{"compound": "MgCdO2", "space_group": "Pmmn", "system": "neutral O vacancy (next to 2 Cd and 4 Mg), 32-atom cell, from the pure elements", "method": "DFT-LDA", "remark": "doubtful: it includes the strain energy of another functional's geometry", "defect formation energy [eV]": 4.50}
{"compound": "SrCaCr₂O₈ (strontium calcium chromium oxide)", "space_group": "#119", "system": "Vac_Cr⁰ (site 1 of 2), 36-site supercell, all Δμ = 0 relative to the elemental phases", "method": "HSE", "defect formation energy [eV]": 15.10}
{"compound": "CaMgF4", "space_group": "C2/c", "system": "neutral Cu interstitial, 24-atom cell, from the pure elements", "method": "MACE-MPA-0 (machine-learned potential)", "defect formation energy [eV]": 4.32}
{"compound": "In₄P₃Sb", "space_group": "#160", "system": "Vac_Sb⁰, 32-site supercell, all Δμ = 0 relative to the elemental phases", "method": "optB88-vdW", "remark": "doubtful: it includes the strain energy of another functional's geometry", "defect formation energy [eV]": 0.97}